First-principles data

Crystal, Space group, Case, Theory, Magnitude of the slip displacement vector [Å]
tantalum phosphide, "I41md, tetragonal", "glide by [1-10] on the (112) slip plane, interplanar spacing 1.81 Å at the slip plane", DFT (r2SCAN), 4.700
gallium phosphide, "F-43m, cubic", "1/2[1-10](111) slip, shuffle plane, 3% compression along the slip-plane normal, work done against that constant stress included", DFT (r2SCAN), 3.855
Ge, Fd-3m, "slip by 1/2[1-10] on (111), in the shuffle set, under 2% tensile biaxial strain in the plane", DFT (r2SCAN), 4.094
GaNi3, "Pm-3m, cubic", "1/2[110](001) slip, interplanar spacing 1.77 Å at the slip plane", DFT (r2SCAN), 2.500